According to r2SCAN, Ga2Al5N7 (C2/m) has a formation energy from the elements of -1.07 eV per atom.

At the r2SCAN level, Mg2Ga (R32) shows a formation energy from the elements of -0.04 eV per atom. In the lab, Mg2Ga (P-62c) shows a formation enthalpy of -35.1 kJ/mol (referred to solid Mg and solid Ga).

At the PBEsol level, Ni2ZnAl2 (P4/mbm) shows a formation energy from the elements of -0.45 eV per atom.

According to PBEsol, Pd3NiSi4 (Pm) has a formation energy from the elements of -0.60 eV per atom.